a V_O + NH complex near the a-Al2O3/a-SiO2 interface (at a depth of 0.6 Å in amorphous Al2O3 from interface 1) was studied in TASK (remark: one site in one model; shallow levels aren't counted), where its stable defect charge at E_F − E_V = 0, with E_V that of a-Al2O3 equals 1 e and its most stable charge state when E_F lies at the CBM of a-Al2O3 equals 0.00 e.